Within scalar-relativistic ωB97M-V, a single gas-phase pair of neutral Mn and Bi atoms (lowest electronic state found, spin-unrestricted) (remark: unlike r2SCAN's) is found to have an excess of α over β electrons at an interatomic distance of 0.7 Å of 0.00 and an excess of α over β electrons at an interatomic distance of 1.8 Å of 2.

a single gas-phase pair of neutral In and La atoms (lowest electronic state found, spin-unrestricted) was studied in scalar-relativistic r2SCAN, where its excess of α over β electrons at an interatomic distance of 2.6 Å equals 4 and its excess of α over β electrons at an interatomic distance of 2.8 Å equals 4.

Within scalar-relativistic r2SCAN, an isolated pair of neutral Tc and Te atoms (lowest electronic state found, spin-unrestricted) is found to have an excess of α over β electrons at an interatomic distance of 0.8 Å of 1, an excess of α over β electrons at an interatomic distance of 0.9 Å of 3, an excess of α over β electrons at an interatomic distance of 1 Å of 3, an excess of α over β electrons at an interatomic distance of 1.1 Å of 3, an excess of α over β electrons at an interatomic distance of 1.2 Å of 3 and an excess of α over β electrons at an interatomic distance of 1.3 Å of 1.

an isolated pair of neutral Si and Ti atoms (lowest electronic state found, spin-unrestricted) was studied in scalar-relativistic Hartree-Fock (remark: unlike r2SCAN's), where its excess of α over β electrons at an interatomic distance of 0.3 Å equals 4, its excess of α over β electrons at an interatomic distance of 0.8 Å equals 6, its excess of α over β electrons at an interatomic distance of 0.9 Å equals 6 and its excess of α over β electrons at an interatomic distance of 2 Å equals 0.00.

Within scalar-relativistic CCSD(T), a single gas-phase pair of neutral Ne and La atoms (lowest electronic state found, spin-unrestricted) (remark: unlike r2SCAN's) is found to have an excess of α over β electrons at an interatomic distance of 0.5 Å of 1, an excess of α over β electrons at an interatomic distance of 2.8 Å of 1 and an excess of α over β electrons at an interatomic distance of 3 Å of 1.

an isolated pair of neutral Al and P atoms (lowest electronic state found, spin-unrestricted) was studied in scalar-relativistic r2SCAN, where its excess of α over β electrons at an interatomic distance of 0.6 Å equals 0.00, its excess of α over β electrons at an interatomic distance of 0.7 Å equals 0.00, its excess of α over β electrons at an interatomic distance of 0.8 Å equals 0.00, its excess of α over β electrons at an interatomic distance of 0.9 Å equals 0.00, its excess of α over β electrons at an interatomic distance of 1 Å equals 0.00 and its excess of α over β electrons at an interatomic distance of 1.1 Å equals 0.00.

Within scalar-relativistic r2SCAN, a single gas-phase pair of neutral Zr and Sn atoms (lowest electronic state found, spin-unrestricted) (remark: spin-contaminated, so the true ground state's may differ) is found to have an excess of α over β electrons at an interatomic distance of 0.45 Å of 0.00.

Within scalar-relativistic PBE0, a single gas-phase pair of neutral Br and Ta atoms (lowest electronic state found, spin-unrestricted) (remark: unlike r2SCAN's) is found to have an excess of α over β electrons at an interatomic distance of 0.4 Å of 0.00, an excess of α over β electrons at an interatomic distance of 1.3 Å of 2, an excess of α over β electrons at an interatomic distance of 1.4 Å of 2, an excess of α over β electrons at an interatomic distance of 1.5 Å of 2, an excess of α over β electrons at an interatomic distance of 1.6 Å of 2 and an excess of α over β electrons at an interatomic distance of 1.8 Å of 2.

a single gas-phase pair of neutral Br and Y atoms (lowest electronic state found, spin-unrestricted) was studied in scalar-relativistic r2SCAN, where its excess of α over β electrons at an interatomic distance of 0.7 Å equals 0.00, its excess of α over β electrons at an interatomic distance of 0.8 Å equals 0.00, its excess of α over β electrons at an interatomic distance of 0.9 Å equals 0.00, its excess of α over β electrons at an interatomic distance of 1 Å equals 2, its excess of α over β electrons at an interatomic distance of 1.1 Å equals 2 and its excess of α over β electrons at an interatomic distance of 1.2 Å equals 4.

a single gas-phase pair of neutral Cu and Rh atoms (lowest electronic state found, spin-unrestricted) was studied in scalar-relativistic r2SCAN, where its excess of α over β electrons at an interatomic distance of 0.3 Å equals 0.00, its excess of α over β electrons at an interatomic distance of 0.35 Å equals 0.00, its excess of α over β electrons at an interatomic distance of 0.4 Å equals 0.00, its excess of α over β electrons at an interatomic distance of 0.45 Å equals 0.00, its excess of α over β electrons at an interatomic distance of 0.6 Å equals 0.00 and its excess of α over β electrons at an interatomic distance of 0.7 Å equals 0.00.

a single gas-phase pair of neutral V and Bi atoms (lowest electronic state found, spin-unrestricted) was studied in scalar-relativistic ωB97M-V (remark: unlike r2SCAN's), where its excess of α over β electrons at an interatomic distance of 1.2 Å equals 2 and its excess of α over β electrons at an interatomic distance of 1.4 Å equals 2.

Within scalar-relativistic r2SCAN, a single gas-phase pair of neutral Ca and Te atoms (lowest electronic state found, spin-unrestricted) is found to have an excess of α over β electrons at an interatomic distance of 2 Å of 0.00, an excess of α over β electrons at an interatomic distance of 2.2 Å of 0.00 and an excess of α over β electrons at an interatomic distance of 2.4 Å of 0.00.

Within scalar-relativistic LDA, an isolated pair of neutral Ar and Mo atoms (lowest electronic state found, spin-unrestricted) (remark: unlike r2SCAN's) is found to have an excess of α over β electrons at an interatomic distance of 0.3 Å of 4, an excess of α over β electrons at an interatomic distance of 1.1 Å of 2, an excess of α over β electrons at an interatomic distance of 1.2 Å of 0.00 and an excess of α over β electrons at an interatomic distance of 2 Å of 4.

a single gas-phase pair of neutral Zr and Hg atoms (lowest electronic state found, spin-unrestricted) was studied in scalar-relativistic LDA (remark: unlike r2SCAN's), where its excess of α over β electrons at an interatomic distance of 0.4 Å equals 2 and its excess of α over β electrons at an interatomic distance of 1 Å equals 2.

Within scalar-relativistic MP2, a single gas-phase pair of neutral Zn and Tl atoms (lowest electronic state found, spin-unrestricted) (remark: unlike r2SCAN's) is found to have an excess of α over β electrons at an interatomic distance of 1 Å of 3.

an isolated pair of neutral V and Y atoms (lowest electronic state found, spin-unrestricted) was studied in scalar-relativistic MP2 (remark: less sure, as one determinant describes the pair poorly; unlike r2SCAN's), where its excess of α over β electrons at an interatomic distance of 1.8 Å equals 0.00.